DFT results

## additional Ar atom in a-Ta<sub>36</sub>Si<sub>14</sub>N<sub>50</sub>, averaged over supercells, no ZPE correction
RPBE on rescaled r²SCAN geometries results
remark: not checked against measurements; one hop may have a higher saddle; the chain of hops may not join up in DFT; leaves out a cell with no converged saddle; for H in metallic glasses such barriers are mostly above the measured ones; a learned potential made the glass
activation energy of permeation (per atom, from Ar gas): 8.06 eV